24R-SiC in R3m, no. 160, (0001) plane strained biaxially by -1% by PBEsol => harmonic mean of the directional hole effective masses 0.719 m_0, strain energy 3.985 meV atom⁻¹, average in-plane normal stress (+ tensile, − compressive) -6.204 GPa [experiment: unstrained SiC (α, P63mc): hole mass = 1 m_e (weighted average)]
BaAl2B2O7 in R32, +3% biaxial strain in the (0001) plane by revPBE+D3 (remark: doubtful) => harmonic mean of the directional hole effective masses 4.059 m_0
K3Li3Bi2 in P-6m2 by PBEsol (remark: doubtful: the gap is so narrow that the bands may be inverted) => harmonic mean of the directional hole effective masses 0.173 m_0
ordered Cd0.5Zn0.5S0.5Se0.5 in P3m1, no. 156, +2.4% strain applied along the [0001] axis by PBEsol => harmonic mean of the directional hole effective masses 0.219 m_0, strain energy 3.770 meV atom⁻¹, uniaxial stress (tension positive) 2.252 GPa